{"compound": "La3RhPd2In3", "space_group": "P-62m", "method": "r²SCAN", "nearest neighbours (Rh–In) [Å]": 2.80, "nearest neighbours (Pd–In) [Å]": 2.99, "nearest neighbours (La–Pd) [Å]": 3.14}
{"compound": "Ni3TeO6 (nickel orthotellurate)", "space_group": "P2_1/c", "method": "r2SCAN+U", "nearest neighbours (Te–O) [Å]": 1.92, "nearest neighbours (Ni–O) [Å]": 1.94}
{"compound": "CsRb2PuF6", "space_group": "P2_1/c", "method": "r2SCAN+U", "nearest neighbours (Pu–F) [Å]": 2.28, "nearest neighbours (Rb–F) [Å]": 2.77, "nearest neighbours (Cs–F) [Å]": 2.86}
{"compound": "Ag5NpO5", "space_group": "C2/m", "method": "r²SCAN", "nearest neighbours (Np–O) [Å]": 1.94, "nearest neighbours (Ag–O) [Å]": 2.33}